Computed values

With ωB97X-D3(BJ), we obtain for gaseous MgCp(SMe)⁺ (doublet, cation of: (cyclopentadienyl)(methanethiolato)magnesium) a Hirshfeld partial charge on magnesium of 0.62 e, a Cp ligand charge (Hirshfeld) of -0.04 e, a Hirshfeld charge on the methanethiolato ligand of 0.41 e, a Hirshfeld spin density on Mg of 0.03, a sum of Hirshfeld atomic spin populations over the Cp ligand of 0.01 and a Hirshfeld spin population on the methanethiolato ligand of 0.96.
With rev-vdW-DF2//r2SCAN+rVV10, we obtain for the reaction Al (adatom) + Si (top layer) → Al (top layer) + Si (adatom) (an adatom's exchange into the top layer) on biaxially strained (−1.5%) clean Si(001)-(2×1) (cell cross-section 2.29 nm² parallel to the surface) (remark: not checked against measurements) a reaction energy (negative = exothermic) of 0.50 eV and an E_rxn to the product, at the best site located of 0.17 eV.
With PBEsol (partly with r2SCAN force constants) + T-matrix and Boltzmann transport, we obtain for substitutional tantalum in Si (1E20 defects/cm3 of charge +1, Ta relaxes away from the ideal site, phonon scattering by carriers not included) (remark: the same calculation in r2SCAN missed its lab check on dopants that give free carriers; from a small supercell, whose images affect the defect strongly) an average phonon-defect scattering rate at 1 THz due to force-constant changes only of 0.28 ns⁻¹, an average phonon-defect scattering rate at 1.5 THz due to force-constant changes only of 1.6 ns⁻¹, an average phonon-defect scattering rate at 2 THz due to force-constant changes only of 6.4 ns⁻¹, an average phonon-defect scattering rate at 3 THz due to force-constant changes only of 140 ns⁻¹, an average phonon-defect scattering rate at 4 THz due to force-constant changes only of 120 ns⁻¹ and an average phonon-defect scattering rate at 6 THz due to force-constant changes only of 110 ns⁻¹.
Calculations on SiBr2I2 adsorbed on the (10-12) facet of NbSi2 with Si as the terminating layer with detailed balance with unit sticking on rev-vdW-DF2 (remark: this method missed its lab check on binding energies) yield a log₁₀ of the desorption rate coefficient in s⁻¹ at 200 °C of 9.8, a log₁₀ of the desorption rate coefficient in s⁻¹ at 300 °C of 11.0 and a log₁₀ of the desorption rate coefficient in s⁻¹ at 400 °C of 11.9.
Calculations on Sb_5 on TiN(111):NH, with NH in all sites of the next N layer (lowest-energy non-flat-lying structure) with r2SCAN+rVV10 (remark: an idealized termination) yield a shortest Sb-Sb internuclear distance in the cluster of 2.80 angstrom, a min. distance to a surface hydrogen atom of 2.72 angstrom, a q_B(cluster) of -0.28 e, a cluster net spin magnetic moment from Hirshfeld analysis of 0.4 μB and a metal–support adhesion energy of the whole cluster, with the free cluster held in its adsorbed shape (positive if bound) of 1.05 eV.
Calculations on the etch step (*O)3SiF + HF(g) → (*O)2SiF2 + *OH (HF breaking the Si-O back bond) on α-cristobalite SiO2(101) with 4.9 single silanols per nm² (1.63 nm² cell) with transition-state theory on rev-vdW-DF2//r2SCAN+rVV10 (remark: r2SCAN+rVV10 missed its lab check on barriers) yield a log10 of the reaction rate per free site (s⁻¹) from the gas at 1 Torr and 25 °C of -12.0, a log10 of the reaction rate per free site (s⁻¹) from the gas at 1 Torr and 250 °C of -5.8, a log10 of the reaction rate per free site (s⁻¹) from the gas at 1 Torr and 600 °C of -2.4, a log10 k_ads→TS (s⁻¹) at 25 °C, adsorbed state as reactant of -11.8, a log10 k_ads→TS (s⁻¹) at 250 °C, adsorbed state as reactant of -1.5 and a log10 k_ads→TS (s⁻¹) at 600 °C, adsorbed state as reactant of 4.0.
With HSE06 on r2SCAN+rVV10 geometries, we obtain for α-PbO2-type TiO2 with 2 Y for Ti and 1 O vacancy in 12 formula units (lowest arrangement found, stress-free, space group P1) (remark: not checked against measurements; the α-PbO2-type cell is partly reconstructed; the α-PbO2-type cell's phonons weren't tested) a theoretical E_g of 4.3 eV.
Calculations on the gas-phase reaction Mg(NHtBu)2 → Mg(NHtBu) + NHtBu with CCSD(T)//PBE0-D3(BJ) (remark: not checked against measurements) yield a bond dissociation enthalpy at 298 K of 331.5 kJ/mol.
With PBE0-D3(BJ)//ωB97X-D3(BJ), we obtain for the gas-phase dissociative electron attachment e⁻ + C6H5Cl → Ph⁻ + Cl (parent molecule: chlorobenzene) (remark: not checked against measurements) a thermochemical threshold at 0 K of 3.23 eV.
With harmonic transition-state theory on RPBE//rev-vdW-DF2, we obtain for Al–F bond cleavage in adsorbed Al(CH3CH(CH2)CH3)F to give adsorbed Al(CH3CH(CH2)CH3) and F on Al/Ir-terminated IrAl(110) a log10 of the forward rate constant in s⁻¹ at 200 °C of 4.7, a log10 of the forward rate constant in s⁻¹ at 300 °C of 6.2, a log10 of the forward rate constant in s⁻¹ at 400 °C of 7.2 and a common logarithm of the rate constant of the back reaction in s⁻¹ per site, at 300 °C and unit coverages of 11.3.
With PBEsol + dilute-defect thermodynamics with r2SCAN vibrations, we obtain for a missing aluminum atom in AlAu in P21/m (Wyckoff multiplicity 2, site symmetry m, lowest such form found, β = 92°) (remark: the same calculation in r2SCAN missed its lab check on diffusion in compounds) a base-10 logarithm of the equilibrium number of defects per lattice site at 400 °C in the stoichiometric compound of -6.8, a log10 of the equilibrium defect site fraction (per lattice site) at 400 °C, 0.2 at.% Al excess of -8.9 and a log10 of the equilibrium defect site fraction (per lattice site) at 400 °C, 0.2 at.% Au excess of -4.7.
With RPBE//r2SCAN+rVV10, we obtain for the reaction P(SiH3)3(g) + Cl* → P(SiH3)2* + SiH3Cl(g) (exchange with a surface group; the two bonds swap partners) at a surface Ge atom next to Si on Cl-covered Si(001)-2×1 (2.36 nm² cell) (remark: not checked against measurements) a transition-state energy relative to the adsorbed state of 2.34 eV, a transition-state energy relative to the separated reactants of 2.56 eV and a reverse activation energy from the adsorbed products of 0.59 eV.